DFT results

We ran DFT (r2SCAN) on RuTaV (space group P4/nmm, no. 129) and found that its unscreened Drude plasma energy is 4.28 eV, its minimum unscreened plasma energy over polarizations is 3.16 eV, its energy of the lowest plasmon mode is 10.70 eV, its absorptance averaged over the solar spectrum in the opaque limit is 39 %, its luminous transmittance of a 10 nm thick film is 12 % and its width of the hyperbolic frequency range is 0.00 eV.

When PdRh3 (space group P4/mmm, no. 123) is calculated with DFT (r2SCAN), the CIE L* is 92, the CIELAB a* is 0.00, the color parameter b* is 3 and the chroma in the CIE L*a*b* colour space is 3.

When the 155Gd Mössbauer spectrum of C6H8GdNO9S (space group P-1) is calculated with r2SCAN+rVV10, the Gd Mössbauer isomer shift with respect to a source in SmPd3 is 0.61 mm/s, the signed quadrupole coupling constant (QCC) of Gd is -2.45 mm/s, the Vzz(Gd) is -5.56 ×10²¹ V/m² and the asymmetry parameter of the electric field gradient at Gd is 0.74.

We ran r2SCAN+rVV10 on Cl6NaPaTl (space group P-31c, no. 163) and found that its abs(m_spin) on Pa (SOC) is 0.86 Bohr magnetons and its total spin magnetic moment with spin-orbit coupling is 0.93 μB per formula unit.

We ran DFT (r2SCAN) on MoIr2Si3 (space group Pmc21) and found that its CIE L* is 70, its CIELAB a* is 1, its color parameter b* is 1 and its chroma in the CIE L*a*b* colour space is 2.

We ran r2SCAN+U on Ge2O13Rb3U3 (space group P-62c, no. 190) and found that its E_form is -2.82 eV per atom.

We ran DFT (r2SCAN) on Au7Cu2Pd2 (space group Immm, no. 71) and found that its density of states at the Fermi energy including spin-orbit interaction is 0.32 per eV per atom.

We ran DFT (r2SCAN) on Cs2RbRuF6 (space group Fm-3m) and found that its V/N is 20.1 A^3/atom.

When Ce2O2Te (space group I4/mmm) is calculated with r2SCAN shifted to the HSE06 gap, the calculated absorption onset energy minus bandgap is 0.27 eV, the threshold energy for direct absorption of 10 per micrometer is 2.97 eV, the 589 nm absorption coefficient due to k-conserving transitions is 0.00 per μm and the ideal solar cell efficiency for a 0.5 μm thick absorber with direct absorption only is 7.3 %.

We ran r2SCAN+rVV10 on As2Cl9Cs3 (space group P-3m1, no. 164) and found that its compression modulus is 17 GPa.

We ran DFT (r2SCAN) on DyMn12 (space group I-4m2, no. 119) and found that its ε1 at 633 nm is 2.3 and its absorptive part ε2 of the complex permittivity for 633 nm light is 18.

We ran DFT (r2SCAN) on LiZnAsO4 (space group R3) and found that its E_form is -1.77 eV per atom.